Calculations on La6ZnGa5 (Immm) with r2SCAN yield a nearest neighbours (La–Ga) of 3.22 Å and a nearest neighbours (La–Zn) of 3.27 Å. With r2SCAN, we obtain for Zr3Fe2Zn3 (P-62m) a nearest neighbours (Fe–Zn) of 2.61 Å and a nearest neighbours (Zr–Fe) of 2.70 Å. Calculations on Bi₂CuMnSe₅ (Cmc2₁, orthorhombic) with r²SCAN+rVV10 yield a nearest neighbours (Cu–Se) of 2.37 Å, a nearest neighbours (Mn–Se) of 2.62 Å and a nearest neighbours (Bi–Se) of 2.77 Å. With r²SCAN+rVV10, we obtain for RbCu₂TaSe₄ (Ama2, orthorhombic) a nearest neighbours (Ta–Se) of 2.40 Å, a nearest neighbours (Cu–Se) of 2.42 Å and a nearest neighbours (Rb–Se) of 3.49 Å.